Computed values

| Formula | Symmetry | Case | Functional | Calculated band gap [eV] |
|---|---|---|---|---|
| Hg3SnMg2Se3Te3 | Cm, no. 8 | in the unit cell of Mg2ZnHg3Se3Te3 | hybrid DFT (HSE06) | 1.51 |
| Nb4C2SnS | P-6m2, no. 187 | - | rVV10 | 0.00 |